With r2SCAN, we obtain for tetragonal Ti2FeIr2PdAl2 (P-4m2) (remark: without LO-TO splitting) a highest Γ-point phonon frequency of 356 cm⁻¹.
Calculations on monoclinic C21H12OS2 (P2/c) with rVV10 (remark: without LO-TO splitting) yield a highest Γ-point phonon frequency of 3126 cm⁻¹.
Calculations on Pt2Mg3 (P-3m1) with PBEsol (remark: without LO-TO splitting) yield a highest Γ-point phonon frequency of 311 cm⁻¹.
Calculations on trigonal ordered Mg0.5Zn0.5MoP2 (P-3m1) with MACE-MPA-0 (machine-learned potential) (remark: without LO-TO splitting) yield a highest Γ-point phonon frequency of 285 cm⁻¹.